Q: What does SevenNet-l3i5 (machine-learned potential) give for Ba4MgIn (P4/mmm)?
A: The formation energy per atom is -0.23 eV atom⁻¹.

Task: estimate the HSE06 result for a RbAgS3(001) slab (C2/c, No. 15) (film 7.0 angstroms in thickness).
Answer: computed energy gap 2.78 eV

Task: estimate the mBEEF result for an In2Al3P4Sb(010) slab (Cm, No. 8) (film 8.2 angstroms in thickness) (remark: doubtful: it includes the strain energy of another functional's geometry).
Answer: surface energy γ 0.69 J/m²

Q: What does r²SCAN+rVV10 give for a BaVF6(11-20) slab (R-3m, No. 166) (film 3.7 angstroms in thickness)?
A: The conduction band minimum below the vacuum level is 5.20 eV.

Q: What does PBEsol give for a TlFeBr3(010) slab (Pnma, No. 62) (film 3.8 angstroms in thickness)?
A: The largest local spin magnetic moment μ_spin is 3.337 μB.

Q: What does HSE06 give for a (100)-oriented slab of Sc5SbSe5 (approximately 12 Å thick, indexed in the ordered unit cell, with Bi on the outermost Sc sites)?
A: The conduction band minimum below the vacuum level is 3.56 eV.

Q: What does HSE06 give for a Cd atom occupying an In lattice site in Zr4InN2 (Cmcm, No. 63) (site fraction 1/4)?
A: The electronic density of states near the Fermi level (within about 0.4 eV) is 0.299 states/eV per atom.

Task: estimate the PBEsol result for a Bi atom occupying a Sn lattice site in stannite-type Cu2HgSnTe4 (site fraction 1/4).
Answer: average nearest-neighbor distance at the 4-coordinate dopant site 2.961 angstrom and per-atom volume change ΔV/V0 0.928 %